Mo(110) (clean surface), surface Mo atom (bonded to 10 Mo, and to Nb and Cl of the adsorbate; 0.1 Å above the adsorbate-free surface's top heavy atom; one of 4 alike) beside reacted NbCl5 (split into Cl2Nb (on Mo) and 3 × Cl (on Mo)), θ = 0.89 nm⁻²
functional: RPBE ΔSCF on r²SCAN+rVV10 geometries
remark: its lab check passed, but had no case like this; other products may be lower
core-level Mo 3d5/2 binding energy (from the Fermi level, calibrated to one measured line): 227.74 eV
core-level Mo 3d5/2 binding-energy shift (relative to the substrate's own line): -0.16 eV

amorphous Al2O3 between Mo(110) electrodes with 6.2 more O per nm², Mo atom (bonded to 1 O at 2.13 Å, 1 B at 2.17 Å and 8 Mo at 2.46 to 3.01 Å; bonded to the added B; 0.3 Å into the electrode from the electrode's outer plane) at interstitial B (1.2 Å outside the electrode's outer plane) in a stack
functional: r²SCAN ΔSCF
remark: atoms' shifts narrowly missed their lab check; one small model of the interface; the stack has a lower, rebuilt form; includes a wider rearrangement of the stack; atoms move off their sites
core-level Mo 3d5/2 binding energy (from the Fermi level, calibrated to one measured line): 227.72 eV
core-level Mo 3d binding-energy shift (relative to the mean line inside the electrode without the defect): -0.35 eV

W(110)-(2×1) with 0.5 ML of O in threefold hollow sites, Mo atom (in ClMoO2; bonded to 2 O and Cl, and to O and W of the surface) of the adsorbed product of the step MoO2Cl2 → MoO2Cl* + Cl*, θ = 0.88 nm⁻²
functional: RPBE ΔSCF on r²SCAN+rVV10 geometries
remark: its lab check passed, but had no case like this; its calibration, in a metal, may not carry over; the product may have lower forms; less sure for a transition metal in a compound
core-level Mo 3d5/2 binding energy (from the Fermi level, calibrated to one measured line): 229.34 eV

bare Cu(110), Mo atom (in ClMoO2; bonded to 2 O and Cl, and to 2 Cu of the surface) of the adsorbed product of the step MoO2Cl2 → MoO2Cl* + Cl*, coverage 0.93 per nm²
functional: RPBE ΔSCF on r²SCAN+rVV10 geometries
remark: its lab check passed, but had no case like this; not fully relaxed in its magnetic state; its calibration, in a metal, may not carry over; the product may have lower forms; less sure for a transition metal in a compound
core-level Mo 3d5/2 binding energy (from the Fermi level, calibrated to one measured line): 228.93 eV

bare cubic TaN(100), distorted, Mo atom (in ClMoO2; bonded to 2 O and Cl, and to N and Ta of the surface) of the adsorbed product of the step MoO2Cl2 → MoO2Cl* + Cl*, coverage 0.65 per nm²
functional: PBEsol ΔSCF on r²SCAN+rVV10 geometries
remark: its lab check passed, but had no case like this; the thin slab distorts; the surface is metastable, as it has a lower form; the program warned about the relaxation's electronic state; the slab is probably too thin, so it may be 0.4 eV off; its calibration, in a metal, may not carry over; the product may have lower forms; less sure for a transition metal in a compound
core-level Mo 3d5/2 binding energy (from the Fermi level, calibrated to one measured line): 228.51 eV

Co(0001) (clean surface), Mo atom (in C5MoO5; bonded to 5 C, and to 3 Co of the surface) of the adsorbed product of the step Mo(CO)6 → Mo(CO)5* + CO*, θ = 1.19 nm⁻²
functional: PBEsol ΔSCF on r²SCAN+rVV10 geometries
remark: its lab check passed, but had no case like this; its calibration, in a metal, may not carry over; the product may have lower forms; less sure for a transition metal in a compound
core-level Mo 3d5/2 binding energy (from the Fermi level, calibrated to one measured line): 227.62 eV

Ni(111) (clean surface), Mo atom (in ClMoO2; bonded to 2 O and Cl, and to Ni of the surface) of the adsorbed product of the step MoO2Cl2 → MoO2Cl* + Cl*, θ = 1.20 nm⁻²
functional: r²SCAN ΔSCF on r²SCAN+rVV10 geometries
remark: its lab check passed, but had no case like this; its calibration, in a metal, may not carry over; the product may have lower forms; less sure for a transition metal in a compound
core-level Mo 3d5/2 binding energy (from the Fermi level, calibrated to one measured line): 229.51 eV

amorphous SiO2 with a surface OH density of 4.1 nm⁻², Mo atom (bonded to 5 Cl, and to O of the surface) of intact adsorbed MoCl5, θ = 0.69 nm⁻²
functional: HSE06 ΔSCF on r²SCAN+rVV10 geometries
remark: its lab check passed, but had no case like this; one small patch, and a learned potential made the glass; the surface is metastable, as it has a lower form; its calibration, in a metal, may not carry over; about the mean of a spin-split line; less sure for a transition metal in a compound
core-level Mo 3d5/2 binding energy (from the vacuum level of the adsorbate-free surface, calibrated to one measured line): 239.26 eV